First-principles data

| formula | space group | system | theory | remark | ΔEB(Re 4f) relative to Re_Mo (q = +1) [eV] |
|---|---|---|---|---|---|
| molybdenite (MoS2) | P6_3/mmc | Re(Mo)–Se(S) complex, 2H polytype, at the measured lattice, charge -1, atom: Re with 5 S at 2.34 to 2.42 Å, 1 Se at 2.54 Å and 2 Mo at 2.95 to 2.99 Å, part of the defect | PBEsol ΔSCF on r2SCAN geometries | such values missed their lab check, which had only other elements; the frozen core may make Re's shifts too large | -1.62 |